Calculated properties

LDA run on bromine in Cmce, under an applied pressure of 4 GPa finished: electron effective mass = 0.62 m₀
r²SCAN run on 51R-silicon carbide, +2.4% [0001] uniaxial strain (remark: doubtful: the result may have an error that comes from the set-up or the analysis) finished: electron effective mass = 0.58 m₀; vs expt.: unstrained SiC (phase not stated): electron mass 0.6 m_e
rev-vdW-DF2 run on Bi2S2Se in R-3m finished: electron effective mass = 0.17 m₀
r2SCAN+D4 run on C6H6S6 in P21/c, +2.4% [010] uniaxial strain finished: electron effective mass = 1.65 m₀
PBEsol run on aluminum selenide in Pna21, +0.8% [100] uniaxial strain (remark: doubtful) finished: electron effective mass = 0.13 m₀
rVV10 run on C10H34N4Rb2O22P4 in P-1 (remark: doubtful) finished: electron effective mass = 6.71 m₀
HLE17 run on ZrP2O6H2 in P-3m1, (0001) plane strained biaxially by +1.6% (remark: doubtful) finished: electron effective mass = 1.53 m₀
r2SCAN+D3(BJ) run on C3H5NS2 in P-1, under an applied pressure of 3 GPa finished: electron effective mass = 2.20 m₀
HSE06+D3(BJ) run on Ge6H16O4P2 in P-1 (remark: doubtful) finished: electron effective mass = 0.61 m₀
rev-vdW-DF2 run on 1T-HfSe2 in P-3m1 finished: electron effective mass = 0.42 m₀
PBEsol run on ZnAuCsSe2 in Cmme (remark: doubtful) finished: electron effective mass = 0.29 m₀
PBEsol run on BaNaBiS3 in P21/m finished: electron effective mass = 0.29 m₀
MS0 run on phenacite-type germanium nitride, +2.4% shear, axes [1-100] and [11-20] finished: electron effective mass = 0.24 m₀
PBEsol run on CuC2N3 in Pnma (remark: doubtful) finished: electron effective mass = 0.73 m₀
PBEsol run on GaHg2NaS4 in I-42m, (001) biaxial strain, ε∥ = +2.25%, ε⊥ = 0 finished: electron effective mass = 0.10 m₀
PBEsol run on Hf3Ba4O10 in I4/mmm finished: electron effective mass = 0.49 m₀
r2SCAN+D4 run on Mg4CdZnS6 in P2/m, at 2 GPa finished: electron effective mass = 0.33 m₀
HSE06 run on LiBaSeF in P4/nmm finished: electron effective mass = 0.59 m₀
AM05 run on magnesium indium oxide in Cmce finished: electron effective mass = 0.18 m₀
TM run on InAl5P2As4 in P3m1, +2% axial strain along [1-100] at fixed cross-section finished: electron effective mass = 0.34 m₀
MN15-L run on krypton in Fm-3m finished: electron effective mass = 0.66 m₀; vs expt.: Kr (solid, Fm-3m): electron mass 0.5 m_e (from Wannier series of methyl iodide impurity, impurity absorption spectra)
PBEsol run on Ba2ZrSnO6 in P4/mmm finished: electron effective mass = 0.40 m₀
PBEsol run on AuRbF6 in R-3 (remark: doubtful) finished: electron effective mass = 4.60 m₀
MGGAC run on C20H17ClN2O4 in P1, under an applied pressure of 2 GPa (remark: doubtful) finished: electron effective mass = 5.03 m₀
TASK run on AlSiGe2C3N in Pm finished: electron effective mass = 0.35 m₀
PBEsol+D3 run on SnF4 in C2/c, at 4 GPa finished: electron effective mass = 0.48 m₀
HSE06 run on BaSCl in C2/m finished: electron effective mass = 0.71 m₀
PBEsol run on AuYOS in Cmme finished: electron effective mass = 1.19 m₀
PBEsol run on InYF6 in R-3 finished: electron effective mass = 0.66 m₀
PBEsol run on MnCs3O4 in I-42m (remark: doubtful: two programs disagree under PBEsol) finished: electron effective mass = 2.77 m₀
vdW-DF2 run on MoWSSe3 in P21/m, under an applied pressure of 1 GPa finished: electron effective mass = 0.79 m₀
HSE06 run on TiPb2O3F2 in P4/nmm finished: electron effective mass = 0.87 m₀